{"formula": "1T-SnSSe", "case": "+1.6% (0001) biaxial strain", "xc": "PBE+D3(BJ)", "energy relative to the unstrained cell [meV/atom]": 4.656, "mean in-plane stress, positive in tension [GPa]": 1.896}
{"formula": "orthorhombic Pb2BiTaO6", "sg": "Amm2", "case": "+1.5% (100) biaxial strain", "xc": "PBEsol", "energy relative to the unstrained cell [meV/atom]": 1.621, "mean in-plane stress, positive in tension [GPa]": 1.259}
{"formula": "Ge2Si", "sg": "P3m1", "case": "+4.5% biaxial strain in the (0001) plane", "xc": "SevenNet-l3i5 (machine-learned potential)", "energy relative to the unstrained cell [meV/atom]": 35.93, "mean in-plane stress, positive in tension [GPa]": 5.265}
{"formula": "cubic Y3TlZnP4", "sg": "P-43m", "case": "+0.8% (001) biaxial strain", "xc": "WC", "energy relative to the unstrained cell [meV/atom]": 0.728, "mean in-plane stress, positive in tension [GPa]": 0.494}
{"formula": "cubic perovskite KZnF3", "sg": "Pm-3m", "case": "-2.4% uniaxial strain along [001]", "xc": "MACE-MPA-0 (machine-learned potential)", "energy relative to the unstrained cell [meV/atom]": 2.437, "uniaxial stress, positive in tension [GPa]": -2.360}
{"formula": "half-Heusler YNiBi", "sg": "F-43m", "case": "ε_biax = +3% in the (001) plane, all other strains zero", "xc": "r²SCAN+rVV10", "energy relative to the unstrained cell [meV/atom]": 26.13, "mean in-plane stress, positive in tension [GPa]": 5.857}
{"formula": "monoclinic WMo", "sg": "C2/m", "case": "uniaxial strain ε = +1% along [010]", "xc": "PET-OMAD-S (machine-learned potential)", "energy relative to the unstrained cell [meV/atom]": 1.264, "uniaxial stress, positive in tension [GPa]": 2.664}
{"formula": "KNaMg2As2", "sg": "P4mm", "case": "+3% biaxial strain in the (100) plane", "xc": "PET-OMAD-S (machine-learned potential)", "energy relative to the unstrained cell [meV/atom]": 8.853, "mean in-plane stress, positive in tension [GPa]": 1.761}
{"formula": "rhombohedral Mg2Sn2As3", "sg": "R3m", "case": "ε_biax = -3% in the (10-10) plane, all other strains zero", "xc": "PET-OMAD-S (machine-learned potential)", "energy relative to the unstrained cell [meV/atom]": 14.84, "mean in-plane stress, positive in tension [GPa]": -3.827}
{"formula": "cubic Ca3AsSb", "sg": "Pm-3m", "case": "uniaxial strain ε = +2.4% along [110]", "xc": "vdW-DF-C09", "energy relative to the unstrained cell [meV/atom]": 2.984, "uniaxial stress, positive in tension [GPa]": 1.252}
{"formula": "In4PAs3", "sg": "P-43m", "case": "+1.6% uniaxial strain along [111], other dimensions held", "xc": "PBEsol", "energy relative to the unstrained cell [meV/atom]": 2.169, "uniaxial stress, positive in tension [GPa]": 1.630}
{"formula": "monoclinic TaMo3S6Se2", "sg": "Pm", "case": "-2% (001) biaxial strain", "xc": "PBE+D3(BJ)", "energy relative to the unstrained cell [meV/atom]": 12.06, "mean in-plane stress, positive in tension [GPa]": -5.475}
{"formula": "CsSnI2Br perovskite", "sg": "P4/mmm", "case": "-0.75% uniaxial strain along [100]", "xc": "PET-MAD-S 1.6 (machine-learned potential)", "energy relative to the unstrained cell [meV/atom]": 0.296, "uniaxial stress, positive in tension [GPa]": -0.290}
{"formula": "TiO2-II", "sg": "Pbcn", "case": "+0.5% uniaxial strain along [001]", "xc": "GFN1-xTB (tight binding)", "energy relative to the unstrained cell [meV/atom]": 0.164, "uniaxial stress, positive in tension [GPa]": 1.131}
{"formula": "monoclinic CoNi3Si8", "sg": "C2/m", "case": "+1.2% [010]/[100] shear strain", "xc": "GFN1-xTB (tight binding)", "energy relative to the unstrained cell [meV/atom]": -6.712, "shear stress [GPa]": -0.119}
{"formula": "hexagonal HfMn2", "sg": "P6_3/mmc", "case": "ε_biax = +2% in the (11-20) plane, all other strains zero", "xc": "PET-MAD-S 1.6 (machine-learned potential)", "energy relative to the unstrained cell [meV/atom]": 11.47, "mean in-plane stress, positive in tension [GPa]": 6.609}
{"formula": "InSb-I", "case": "uniaxial strain ε = -1.6% along [111]", "xc": "CHGNet 0.3.0+D3(BJ) (machine-learned potential)", "energy relative to the unstrained cell [meV/atom]": -0.090, "uniaxial stress, positive in tension [GPa]": 0.054}
{"formula": "monoclinic Co2GeSi", "sg": "P2_1", "case": "uniaxial strain ε = -1.5% along [001]", "xc": "PET-OMat-S (machine-learned potential)", "energy relative to the unstrained cell [meV/atom]": 1.880, "uniaxial stress, positive in tension [GPa]": -3.511}
{"formula": "tetragonal Ga3AlAs4", "sg": "P-4m2", "case": "-1% (001) biaxial strain", "xc": "r²SCAN+D3(BJ)", "energy relative to the unstrained cell [meV/atom]": 1.781, "mean in-plane stress, positive in tension [GPa]": -1.293}
{"formula": "tetragonal ScInN2", "sg": "P4/mmm", "case": "uniaxial strain ε = +1.2% along [110]", "xc": "PBE", "energy relative to the unstrained cell [meV/atom]": 1.142, "uniaxial stress, positive in tension [GPa]": 2.672}
{"formula": "inverse perovskite Ca3SnO", "case": "-0.75% (001) biaxial strain", "xc": "optB86b-vdW", "energy relative to the unstrained cell [meV/atom]": 1.024, "mean in-plane stress, positive in tension [GPa]": -0.971}
{"formula": "orthorhombic K4ZnP2", "sg": "C222_1", "case": "ε_biax = +4.5% in the (001) plane, all other strains zero", "xc": "PET-OMAD-S+D3(BJ) (machine-learned potential)", "energy relative to the unstrained cell [meV/atom]": 17.57, "mean in-plane stress, positive in tension [GPa]": 1.962}
{"formula": "orthorhombic TaMoCo2", "sg": "Cmmm", "case": "+2.4% [001]/[100] shear strain", "xc": "PBEsol", "energy relative to the unstrained cell [meV/atom]": 0.555, "shear stress [GPa]": 0.577}
{"formula": "monoclinic K6TaNbSe16", "sg": "C2", "case": "+2% (001) biaxial strain", "xc": "SevenNet-0 (machine-learned potential)", "energy relative to the unstrained cell [meV/atom]": 0.216, "mean in-plane stress, positive in tension [GPa]": 0.083}
{"formula": "orthorhombic In6Ga2Te7S", "sg": "Amm2", "case": "uniaxial strain ε = +2% along [100]", "xc": "PET-OMat-S (machine-learned potential)", "energy relative to the unstrained cell [meV/atom]": 1.761, "uniaxial stress, positive in tension [GPa]": 0.889}
{"formula": "orthorhombic SnSi2O6", "sg": "C222", "case": "uniaxial strain ε = +2.4% along [010]", "xc": "PBEsol", "energy relative to the unstrained cell [meV/atom]": 1.426, "uniaxial stress, positive in tension [GPa]": 1.269}
{"formula": "BaCaTi2O6", "sg": "P4/mmm", "case": "+1.2% biaxial strain in the (110) plane", "xc": "rigid-ion Morse (force field)", "energy relative to the unstrained cell [meV/atom]": 3.702, "mean in-plane stress, positive in tension [GPa]": 4.020}
{"formula": "monoclinic Pb3Cd2Se5", "sg": "C2/m", "case": "-2% (001) biaxial strain", "xc": "MACE-MPA-0 (machine-learned potential)", "energy relative to the unstrained cell [meV/atom]": 6.030, "mean in-plane stress, positive in tension [GPa]": -1.786}
{"formula": "rhombohedral WSSe", "sg": "R3m", "case": "+0.75% (0001) biaxial strain", "xc": "PBE+D3(BJ)", "energy relative to the unstrained cell [meV/atom]": 1.620, "mean in-plane stress, positive in tension [GPa]": 1.936}
{"formula": "cubic KSrHfBiO6", "sg": "F-43m", "case": "-1.5% (111) biaxial strain", "xc": "PBE", "energy relative to the unstrained cell [meV/atom]": 5.264, "mean in-plane stress, positive in tension [GPa]": -3.810}
{"formula": "Na2MoO4", "sg": "Fd-3m", "case": "+0.5% uniaxial strain along [001]", "xc": "LAK", "energy relative to the unstrained cell [meV/atom]": 0.114, "uniaxial stress, positive in tension [GPa]": 0.626}
{"formula": "zinc-blende GaSb", "sg": "F-43m", "case": "+1% biaxial strain in the (001) plane", "xc": "r²SCAN", "energy relative to the unstrained cell [meV/atom]": 1.405, "mean in-plane stress, positive in tension [GPa]": 0.902}